Calculated properties

We ran HSE06-D3(BJ)//r2SCAN+rVV10 on the reaction RuCpEt(CO)2 → Ru(C5H5)Et(CO)* + CO (RuCpEt(CO)2 = dicarbonyl(cyclopentadienyl)(ethyl)ruthenium) at a full inhibitor layer of bis(dimethylamino)dimethylsilane (bound by SiMe2(NMe2)2 + H* → SiC4H12N* + C2H7N; 2.1 per nm²), less one molecule per cell, on amorphous SiO2 with 4.1 OH per nm² (1.45 nm² cell) (remark: not checked against measurements; from a constrained structure, not a true saddle; one patch of a glass that a learned potential made; the reference layer relaxed to a lower form; the slab has a lower form) and found that its saddle-point energy relative to the isolated reactants is 1.82 eV, its barrier height measured from the adsorbed state is 2.66 eV and its ΔETS, inhibited minus uninhibited surface, each at its best site is 0.52 eV.
We ran r2SCAN+rVV10 on the reaction [C2H5S2]* + MoCl5 → Cl* + [C2H5S2]MoCl4* at a full inhibitor layer of 1,2-ethanedithiol (bound by ethanedithiol → C2H5S2* + ½ H2; 3.4 per nm²), less one molecule per cell, on TiN(100) (clean surface) (A = 1.78 nm² per cell) (remark: not checked against measurements; in the adsorbed product the ligand only bridges to the surface; other bonds change too; the reference layer relaxed to a lower form) and found that its reaction energy from the separated reactants to the adsorbed products is -4.21 eV.